PBEsol on r2SCAN+rVV10 geometries gives anatase-type TiO2 with Ti-site co-doping by 1 Nd and 1 Ta per 16 formula units (lowest arrangement found, stress-free, space group P1, the ideal anatase cell's axes a ≤ b) (remark: not checked against measurements) a mean Born effective charge of Ta along a of 7.19 e, a mean Born effective charge of Ta along b of 6.80 e, a mean Born effective charge of Ta along c of 6.94 e, a mean Born effective charge of O along a of -3.08 e, a mean Born effective charge of O along b of -3.09 e and a mean Born effective charge of O along c of -2.71 e.